First-principles data

We ran ωB97X-D3(BJ) on gaseous SnH3(NH2)⁻ (doublet, anion of: amidotrihydridotin) (remark: the ion is at best metastable) and found that its maximum bond angle θ(H-Sn-N) is 163 deg.